| compound | space group | theory | K0 [GPa] | measured |
|---|---|---|---|---|
| bcc Fe | Im-3m | PBEsol | 214 | bulk modulus = 168 GPa (293 K) |